InGaSeTe (space group Ima2), +2% biaxial strain in the (001) plane by DFT (PBEsol) → first-shell Ga bond distance (max.) 2.659 Å, ε_⊥ (normal to the (001) plane) -1.416 %
GaAlAs₂ (gallium aluminum arsenide) (space group Cm), -0.75% [100] uniaxial strain by DFT (PBEsol) → first-shell Ga bond distance (max.) 2.466 Å, strain averaged over the two transverse directions 0.161 %
Ga₃PSb₂ (space group Imm2), -3.6% (010) biaxial strain by r2SCAN meta-GGA → first-shell Ga bond distance (max.) 2.638 Å, ε_⊥ (normal to the (010) plane) 2.204 %
Ca₅Ga₂As₆ (calcium gallium arsenide) (space group Pbam) by r2SCAN meta-GGA → first-shell Ga bond distance (max.) 2.682 Å